SrCu₂GeSb₂ (P3̄m1, trigonal) | PET-MAD-S 1.6 (machine-learned potential) | volume per atom: 23 Å^3/atom
2H-niobium(IV) sulfide, under uniaxial strain of -0.75% in the [11̄00] direction | MS1 | DOS within ~0.2 eV of EF: 0.871 states/eV per atom
ruthenium tetraoxide (C2/c, monoclinic) | PBEsol0 | calculated direct band gap: 4.292 eV | median ħω of optical transitions: 7.149 eV
Cu2GeSe3 (Cc), +1% uniaxial strain along [100], other dimensions held | PBEsol | average nearest-neighbor distance: 2.384 Å | min. Se–1NN distance: 2.378 Å | d_max from Se to its first coordination shell: 2.510 Å
C15 LaFe₂ (Fd3̄m, cubic) | r2SCAN | bulk modulus: 79 GPa
NbV₃CN₃ (P3m1, trigonal), in the unit cell of NbMo₃CN₃ | TPSS (remark: doubtful: the cells may be in different spin or electronic states, so their differences needn't come from the stated change) | DOS within ~0.2 eV of EF: 0.724 states/eV per atom
In₂Fe₂SbTe₃ (Imm2, orthorhombic) | r2SCAN | calculated band gap: 0.0 eV
2H-YCuO₂ (P6₃/mmc, hexagonal) | HSE06+BSE | binding energy of the lowest zero-momentum exciton: 1.067 eV | E_opt (first bright exciton): 3.467 eV | strong-absorption onset (α = 10 μm⁻¹): 3.259 eV | spectral reflectance at 589 nm: 16.29 % | refractive index n (λ = 589 nm): 2.354
Pt₂Cu₃Ag₂ (R3m, rhombohedral) | EAM (force field) | elastic constant C44: 36.81 GPa | Poisson's ratio (Voigt–Reuss–Hill average): 0.364 | longitudinal sound speed in the polycrystalline material: 3.957 km/s | polycrystalline shear wave velocity: 1.832 km/s | Debye temperature ΘD from the average sound velocity: 254.6 K
InGa2 (I4/mmm) | PET-OMat-S (machine-learned potential) | volume per atom: 22 Å^3/atom
Ta2Sn3Te10 (P-3m1), +2% biaxial strain in the (0001) plane | rev-vdW-DF2 | volume per atom: 30 Å^3/atom
C₁₀H₇P₃ (P1̄, triclinic) | rVV10 (remark: without LO-TO splitting) | highest-frequency Γ mode without LO–TO splitting: 3099 cm^-1